Task: estimate the DFT-r2SCAN result for F at the Σ9 (221)[1-10] symmetric tilt grain boundary in bcc Mo (substituting on the most open Mo site, one solute atom per 0.89 nm²) (remark: this method missed its lab check; the solute relaxes over 1 Å off that site).
Answer: segregation energy ΔE_seg from a bulk Mo substitutional site (negative if bound) -1.58 eV